Q: What does r2SCAN+U give for Sn$_{2}$VF$_{6}$ in P$\bar{3}$m1?
A: The nearest neighbours (Sn–F) is 2.10 Å and the nearest neighbours (V–F) is 2.11 Å.

Task: estimate the r2SCAN+U result for Ca$_{3}$Ge$_{3}$V$_{2}$O$_{12}$ in P$\bar{1}$.
Answer: nearest neighbours (Ge–O) 1.76 Å, nearest neighbours (V–O) 2.00 Å and nearest neighbours (Ca–O) 2.37 Å